## Ba$_{2}$YAlPo$_{5}$ [No. 36], H at an interstitial site
r2SCAN, against HSE06's band edges results
donor ionisation energy (E$_{C}$ − E$_{D}$): 0.36 eV
acceptor ionization energy: 0.84 eV
deepest defect energy level (above the VBM or below the CBM, whichever is closer): 0.36 eV
ΔE$_{form}$(H_i, q = +1, E$_{F}$ = E$_{VBM}$) for a H$_{2}$ gas reservoir: 0.94 eV

## Al$_{2}$TeSe$_{2}$ [No. 109], substitutional As on the Se site
r2SCAN+rVV10, against HSE06's band edges results
donor ionisation energy (E$_{C}$ − E$_{D}$): 2.84 eV
acceptor ionization energy of the dopant: 0.87 eV
deepest defect energy level (above the VBM or below the CBM, whichever is closer): 0.87 eV

## CsGaSe$_{2}$-mC16 [No. 15], substitutional Zn on the Ga site
r2SCAN+rVV10, against HSE06's band edges results
donor ionisation energy (E$_{C}$ − E$_{D}$): 3.54 eV
acceptor ionization energy of the dopant: 1.07 eV
deepest defect energy level (above the VBM or below the CBM, whichever is closer): 1.07 eV

## chalcopyrite magnesium silicon arsenide [No. 122], substitutional Se on the As site
r2SCAN, against HSE06's band edges results
donor ionisation energy (E$_{C}$ − E$_{D}$): 0.33 eV
acceptor ionization energy: 1.48 eV
deepest defect energy level (above the VBM or below the CBM, whichever is closer): 0.33 eV

## BaBe$_{2}$N$_{2}$ [No. 140], H at an interstitial site
r2SCAN, against HSE06's band edges results
donor ionisation energy (E$_{C}$ − E$_{D}$): 0.44 eV
acceptor ionization energy: 1.88 eV
deepest defect energy level (above the VBM or below the CBM, whichever is closer): 0.44 eV

## ThSnI6 [P21/m], In on Sn's site
r2SCAN+rVV10, against HSE06's band edges results
donor ionisation energy (E$_{C}$ − E$_{D}$): 1.92 eV
acceptor ionization energy: 1.05 eV
deepest defect energy level (above the VBM or below the CBM, whichever is closer): 1.05 eV